Calculated properties

[MS-B86bl] TiTaNi2Si2 in Amm2, neutral Si vacancy (10-fold site), 24-atom cell: density of states within about 0.4 eV of the Fermi energy = 0.630 states/eV per atom
[r2SCAN] SrScSb in I4/mmm, tetragonal, point defect Zr_Sc, site fraction 1/10: density of states within about 0.4 eV of the Fermi energy = 0.981 states/eV per atom
[HSE06] In5GaP2Sb4 in Cm, monoclinic, point defect V_In[0] (site 3 of 5), supercell size: 24 atoms: density of states within about 0.4 eV of the Fermi energy = 0.252 states/eV per atom
[r2SCAN+rVV10] Ti3Co4Al in P4/mmm, tetragonal, point defect Hg_Al, site fraction 1/4: density of states within about 0.4 eV of the Fermi energy = 0.398 states/eV per atom, spin polarization near the Fermi level = 75.26 %, total spin moment per cell = 10.87 μ_B, max. atomic spin moment ms = 1.175 μ_B
[r2SCAN] cubic perovskite BaNbO3: density of states within about 0.4 eV of the Fermi energy = 0.251 states/eV per atom
[PBEsol] Hf2TiRu6Fe3C3 in C2/m: density of states within about 0.4 eV of the Fermi energy = 0.498 states/eV per atom, E_mix (ref. HfRu2FeC and TiRu2FeC, both P4/mmm) = 2.795 meV per atom
[LDA] Pt2Cu3 in P42/m, tetragonal, point defect Ga_Pt, site fraction 1/12: density of states within about 0.4 eV of the Fermi energy = 0.511 states/eV per atom
[PBEsol] TiV27Co4 in I4/mmm, tetragonal: density of states within about 0.4 eV of the Fermi energy = 1.329 states/eV per atom
[rev-vdW-DF2] Ti2Pt9Ge in P4/mmm, neutral Pt vacancy (site 3 of 4), 24-atom cell (remark: doubtful: the average over energy may be far from the value at the Fermi level itself, and can even change the other way): density of states within about 0.4 eV of the Fermi energy = 0.509 states/eV per atom
[HSE03] Ga6Sn in P4/nbm, tetragonal (remark: doubtful): density of states within about 0.4 eV of the Fermi energy = 0.346 states/eV per atom
[r2SCAN-L] Mg2Sc3Hf in P4/mmm, tetragonal, point defect V_Hf[0], supercell size: 24 atoms: density of states within about 0.4 eV of the Fermi energy = 1.112 states/eV per atom
[HSE06] HfAuAg in P4/nmm, tetragonal, point defect V_Hf[0], supercell size: 24 atoms: density of states within about 0.4 eV of the Fermi energy = 0.409 states/eV per atom
[HSE06] Sc4BiTe3 in Pmm2, orthorhombic: density of states within about 0.4 eV of the Fermi energy = 0.431 states/eV per atom
[vdW-DF2] Y3WO7 in C2221, S substituting for O (site 2 of 5), 1 in 28: density of states within about 0.4 eV of the Fermi energy = 0.083 states/eV per atom
[GAM] Ca3AlO in Pm-3m: density of states within about 0.4 eV of the Fermi energy = 0.495 states/eV per atom
[PBEsol] MgHfCuZn in F-43m, cubic (remark: doubtful): density of states within about 0.4 eV of the Fermi energy = 0.370 states/eV per atom